DFT-LDA predicts that a neutral Sb vacancy in Na3Mn2SbO6 (C2/m) (48-atom cell, from the pure elements) (remark: doubtful: it includes the strain energy of another functional's geometry) has a formation energy of 0.13 eV. DFT (PBEsol) gives Ru₂Pt₃ (R3̄m) a bulk modulus of 305 GPa. SevenNet-l3i5 (machine-learned potential) gives Ga₂GeBi (I4̄2d) a formation energy of 0.01 eV per atom. DFT (PBEsol) predicts that a neutral bismuth antisite on the tellurium site (next to 1 Bi and 5 In) in In₃BiTe₄ (I4/mmm) (32-atom supercell) has a density of states within about 0.4 eV of the Fermi level of 0.457 states/eV per atom. r2SCAN meta-GGA gives Mg2Pd3As2 (C2/m) a lattice constant a of 10.32 Å, a lattice constant b of 3.734 Å and a lattice constant c of 6.660 Å. DFT (PBEsol) gives the (112̄0) face of Sc₂O (P3̄m1) (thickness t = 8.0 Å) a surface energy of 1.35 J/m². HSE06 hybrid DFT gives the (11-20) surface of GdAl2Si2 (P-3m1) (4.2 Å film) a magnetic moment of 1.43 μB per atom. HISS+SOC predicts that TaNb₂W₄Cr (C2/m) has a calculated band gap of 0.00 eV. r2SCAN meta-GGA predicts that the (010) surface of IrNi5 (Amm2) (7.6 Å film) has a magnetic moment of 0.82 μB per atom. HSE06 hybrid DFT gives P substituting for S (site 1 of 3) in a sheet of TaWS3Se (1 in 18) (remark: doubtful: it includes the strain energy of another functional's geometry) a substitution energy of 1.88 eV. Experimentally, Sb2S3 (orthorhombic) has a band gap of 1.7 eV (0 K, approximate). HISS gives Sb₂S₃ (P1̄) a calculated widest gap near the Fermi level of 2.947 eV and a calculated gap between filled and empty levels of 2.947 eV. HSE06 hybrid DFT gives a tin substitutional on nickel in hexagonal Ni₃In (1 of 18 replaced) a density of states within about 0.4 eV of the Fermi level of 0.321 states/eV per atom, a spin polarisation near the Fermi level of -20.12 % and a largest spin moment on one atom of 0.851 μB. r²SCAN+D3(BJ) predicts that Sc₄AgAuHgAl (C2/m) has a density of states within about 0.4 eV of the Fermi level of 0.719 states/eV per atom. DFT (PBEsol) gives a (101) film of Ti₂Ni (slab thickness ca. 14 Å, Miller indices {310} referred to the underlying cubic lattice) a work function of 3.21 eV. r2SCAN meta-GGA predicts that SrIrSi₃ (Fmm2) has a volume of 18.3 Å³ per atom. DFT (PBEsol) gives Cs₂GeCl₃Br (Fmm2) a volume of 33.9 Å³ per atom. OFR2 predicts that Pb substituting for Al (14-fold site) in CaCu4Al8 (C2/m) (1 in 16) has a density of states within about 0.4 eV of the Fermi level of 0.254 states/eV per atom. vdW-DF2 predicts that a neutral vacancy on the arsenic sublattice (site 2 of 4) in In₄GaAs₄Sb (Cm) (30-atom cell, chemical potentials of the pure elements) (remark: doubtful: it includes the strain energy of another functional's geometry) has a formation energy of 1.14 eV. TM gives Ce substituting for Ca in CaF2 (Pnma) (1 in 8) a net spin moment of the cell of 1.963 μB and a largest spin moment on one atom of 1.540 μB. HSE06 hybrid DFT gives the (112̄0) face of Ga₄NP₂Sb (P3m1) (thickness t = 5.7 Å) an electron affinity of 4.08 eV. optPBE-vdW predicts that the (001) surface of In5PAs4 (I4/mmm) (14.0 Å film) (remark: doubtful: it includes the strain energy of another functional's geometry) has a surface energy of 0.43 J/m². HSE06 hybrid DFT predicts that the (112̄0) face of SrAl (R3̄m) (thickness t = 6.7 Å) (remark: doubtful: it includes the strain energy of another functional's geometry) has a surface energy of 0.69 J/m². r2SCAN meta-GGA gives a silicon substitutional on gallium (site 1 of 3) in La₂InGa₄Al₃ (P4̄m2) (1 of 12 replaced) a density of states within about 0.4 eV of the Fermi level of 0.438 states/eV per atom. r2SCAN meta-GGA gives FeCo₂ (C2/m) a density of states within about 0.2 eV of the Fermi level of 0.647 states/eV per atom, a spin polarisation near the Fermi level of -59.87 % and a largest spin moment on one atom of 2.981 μB.